compound, space group, case, method, result
Al12Si(001), Im-3, thickness t = 3.8 Å, HSE06 hybrid DFT, work function 3.91 eV
hexagonal SnTi3, -, "point defect Ga_Sn, 1/6 substitution", r2SCAN+D3(BJ)-ATM, substitution energy 0.01 eV